Calculated properties

P diffusion in bulk Rh by r²SCAN (remark: this method missed its lab check) -> migration barrier of the pair of substitutional P and a vacancy on Rh sites 0.74 eV, migration barrier of the P interstitial or interstitialcy 2.13 eV
amorphous SiO2 slab carrying 4.1 F atoms per nm² of surface, etch step (*O)2SiF2 + H(g) → (*O)SiHF2 + *O• (H• breaking the Si-O back bond, from the Si side), at a site with one Si that starts bonded to F at 1.56, F at 1.58, O at 1.60 and O at 1.61 Å, whose 1.60 Å bond breaks, 1.45 nm² cell by RPBE//r2SCAN+rVV10 (remark: not checked against measurements; one patch of a glass that a learned potential made; one site of one small amorphous model; the surface is metastable, as it has a lower form) -> adsorption energy before reaction (negative if bound) 0.11 eV
amorphous 3:2:1 indium-gallium-zinc oxide, O atom (bonded to 3 In; 3.54 Å from the defect) at interstitial H (charge -1; as H on metal; nearest metals Ga at 1.6 Å, Ga at 2.9 Å, In at 3.0 Å, Zn at 3.5 Å and Ga at 3.5 Å) by r²SCAN (remark: not checked against measurements; a learned potential made the glass; usually not the lowest form at this charge; without the cell's charged background, about 0.2 eV higher per unit of positive charge; with the core hole its sign may differ) -> initial-state O 1s binding-energy shift (relative to its element's mean in the defect-free film) -0.03 eV, initial-state O 1s binding-energy shift (relative to the same atom without the defect) 0.06 eV
gaseous Ti(SiMe3)(OMe)3, name: trimethoxo(trimethylsilyl)titanium by binary-encounter-Bethe (BEB) theory on Hartree-Fock orbitals with an ωB97M-V threshold (remark: not checked against measurements) -> peak total electron-impact ionization cross section 28.3 Å², electron energy at the peak of the ionization cross section 78 eV